Crystal  Space group  Case  Functional  Remark  Result
InGaZnO<sub>4</sub>  P2/m  vanadium on the gallium site, cation-ordered structure, total magnetic moment 0 μB for q = +2 and 1 μB for q = +1  HSE06 + one-dimensional multiphonon theory  other routes probably dominate; such values missed their lab check badly, and real capture can be far faster  direct multiphonon capture cross-section at 300 K (electron capture at charge +2) 2.1e-18 cm²; direct multiphonon capture cross-section at 150 K (electron capture at charge +2) 4.1e-18 cm²; direct multiphonon capture cross-section at 450 K (electron capture at charge +2) 1.4e-18 cm²; direct multiphonon capture coefficient at 300 K (electron capture at charge +2) 5e-11 cm³/s; activation energy of the capture cross-section near 300 K (electron capture at charge +2) -0.03 eV
alpha-quartz SiO<sub>2</sub>  -  yttrium on the silicon site, net magnetization 1 μB (q = 0), 0 μB (q = -1)  DD-r2SCAN + one-dimensional multiphonon theory with HSE06 coupling  it has rearranged away from the named sites; one vibration describes it poorly; from an extrapolated curve; other routes probably dominate; near or past the s-wave limit, so it only shows fast capture; such values missed their lab check badly, and real capture can be far faster  direct multiphonon capture cross-section at 300 K (hole capture at charge -1) 2e-19 cm²
zinc-blende SiGe  F-43m  S on Si's site, an ordered alloy, net spin 1 μB at charge +1 and 0 μB at charge 0  HISS + one-dimensional multiphonon theory with HSE06 coupling  from an extrapolated curve; other routes probably dominate; such values missed their lab check badly, and real capture can be far faster  direct multiphonon capture cross-section at 300 K (electron capture at charge +1) 5.3e-19 cm²
4H-SiC  P6<sub>3</sub>mc  indium on the silicon site, at the h site of Si, total magnetic moment 1 μ_B for q = 0 and 0 μ_B for q = -1  DD-r2SCAN + one-dimensional multiphonon theory with HSE06 coupling  from an extrapolated curve; near or past the s-wave limit, so it only shows fast capture; such values missed their lab check badly, and real capture can be far faster  direct multiphonon capture cross-section at 300 K (hole capture at charge -1) 1.8e-13 cm²
wurtzite GaN  P6<sub>3</sub>mc  native gallium interstitial, net magnetization 0 μB (q = +3), 1 μB (q = +2)  HISS + one-dimensional multiphonon theory with HSE06 coupling  from an extrapolated curve; near or past the s-wave limit, so it only shows fast capture; such values missed their lab check badly, and real capture can be far faster  direct multiphonon capture cross-section at 300 K (electron capture at charge +3) 6.7e-14 cm²
β-Ga<sub>2</sub>O<sub>3</sub>  -  vacant oxygen site paired with a vacant oxygen site, at O sites with 3 Ga neighbors (average 1.91 Å) and 3 Ga neighbors (average 1.87 Å), spin moment 1 μB in the +3 charge state and 0 μB in the +2 charge state, with the +3 charge state in a metastable structure  HISS + one-dimensional multiphonon theory with HSE06 coupling  one charge is never the lowest (negative U); the pair isn't bound at some charges; the host also self-traps holes; the repulsion is overstated; such values missed their lab check badly, and real capture can be far faster  direct multiphonon capture cross-section at 300 K (hole capture at charge +2) 4.5e-24 cm²
HfO<sub>2</sub>  Pca2<sub>1</sub>  hydrogen interstitial, net magnetization 0 μB (q = +1), 1 μB (q = 0)  HSE06 + one-dimensional multiphonon theory  one charge is never the lowest (negative U); from an extrapolated curve; other routes probably dominate; near or past the s-wave limit, so it only shows fast capture; such values missed their lab check badly, and real capture can be far faster  direct multiphonon capture cross-section at 300 K (electron capture at charge +1) 3.1e-15 cm²; direct multiphonon capture cross-section at 150 K (electron capture at charge +1) 1.8e-15 cm²; direct multiphonon capture cross-section at 450 K (electron capture at charge +1) 4.3e-15 cm²; direct multiphonon capture coefficient at 300 K (electron capture at charge +1) 2.6e-08 cm³/s; activation energy of the capture cross-section near 300 K (electron capture at charge +1) 0.02 eV
β-Si<sub>3</sub>N<sub>4</sub>  -  gold interstitial, net magnetization 1 μB (q = -2), 0 μB (q = -3)  HISS + one-dimensional multiphonon theory with HSE06 coupling  one charge is never the lowest (negative U); the repulsion is overstated; depends on where the coupling is taken; such values missed their lab check badly, and real capture can be far faster  direct multiphonon capture cross-section at 300 K (electron capture at charge -2) 9.6e-20 cm²
diamond-cubic Ge  Fd-3m  vacancy of Ge next to interstitial F, net spin 1 μB at charge 0 and 2 μB at charge -1  HISS + one-dimensional multiphonon theory with HSE06 coupling  the spin is unsure; from an extrapolated curve; other routes probably dominate; such values missed their lab check badly, and real capture can be far faster  direct multiphonon capture cross-section at 300 K (hole capture at charge -1) 7.8e-18 cm²
monoclinic ZrO2  P21/c  W on Zr's site, net spin 1 μB at charge +1 and 2 μB at charge 0  HISS + one-dimensional multiphonon theory with HSE06 coupling  from an extrapolated curve; other routes probably dominate; such values missed their lab check badly, and real capture can be far faster  direct multiphonon capture cross-section at 300 K (electron capture at charge +1) 3.2e-17 cm²
alpha-Al2O3  R-3c  interstitial C, net spin 1 μB at charge +1 and 0 μB at charge 0, in a metastable form at charge +1  HSE06 + one-dimensional multiphonon theory  one charge is never the lowest (negative U); depends on where the coupling is taken; such values missed their lab check badly, and real capture can be far faster  direct multiphonon capture cross-section at 300 K (hole capture at charge 0) 2e-22 cm²; direct multiphonon capture cross-section at 150 K (hole capture at charge 0) 1.5e-22 cm²; direct multiphonon capture cross-section at 450 K (hole capture at charge 0) 5.8e-22 cm²; direct multiphonon capture coefficient at 300 K (hole capture at charge 0) 1.6e-15 cm³/s; activation energy of the capture cross-section near 300 K (hole capture at charge 0) 0.04 eV
2H-AlN  -  vacant aluminum site, N↑ − N↓ equivalent to 1 μB at q = -2 and 0 μB at q = -3, higher-lying local minimum at q = -2  HISS + one-dimensional multiphonon theory with HSE06 coupling  from an extrapolated curve; other routes probably dominate; such values missed their lab check badly, and real capture can be far faster  direct multiphonon capture cross-section at 300 K (hole capture at charge -3) 3e-24 cm²
bixbyite In<sub>2</sub>O<sub>3</sub>  -  native oxygen interstitial, net magnetization 1 μB (q = -1), 0 μB (q = -2)  HSE06 + one-dimensional multiphonon theory  one charge is never the lowest (negative U); such values missed their lab check badly, and real capture can be far faster  direct multiphonon capture cross-section at 300 K (electron capture at charge -1) 2.1e-19 cm²; direct multiphonon capture cross-section at 150 K (electron capture at charge -1) 6.8e-21 cm²; direct multiphonon capture cross-section at 450 K (electron capture at charge -1) 9.3e-19 cm²; direct multiphonon capture coefficient at 300 K (electron capture at charge -1) 5.3e-12 cm³/s; activation energy of the capture cross-section near 300 K (electron capture at charge -1) 0.11 eV
diamond cubic Si  Fd-3m  substitutional sulfur, net magnetization 1 μB (q = +1), 0 μB (q = 0)  DD-r2SCAN + one-dimensional multiphonon theory with HSE06 coupling  from an extrapolated curve; other routes probably dominate; such values missed their lab check badly, and real capture can be far faster  direct multiphonon capture cross-section at 300 K (electron capture at charge +1) 4.3e-18 cm²
cubic GaP  -  ruthenium on the gallium site, net magnetization 2 μB (q = -1), 3 μB (q = -2)  HSE06 + one-dimensional multiphonon theory  the spin is unsure; such values missed their lab check badly, and real capture can be far faster  direct multiphonon capture cross-section at 300 K (electron capture at charge -1) 8.8e-18 cm²; direct multiphonon capture cross-section at 150 K (electron capture at charge -1) 8.7e-19 cm²; direct multiphonon capture cross-section at 450 K (electron capture at charge -1) 2.7e-17 cm²; direct multiphonon capture coefficient at 300 K (electron capture at charge -1) 1.6e-10 cm³/s; activation energy of the capture cross-section near 300 K (electron capture at charge -1) 0.08 eV